Pt₁₀PbGe (P-1, triclinic) by HSE12 => average volume per atom 15.8 A^3/atom
K₂Lu₄TaNbO₁₂ (Cm, monoclinic) by SevenNet-l3i5 (machine-learned potential) => average volume per atom 13.7 A^3/atom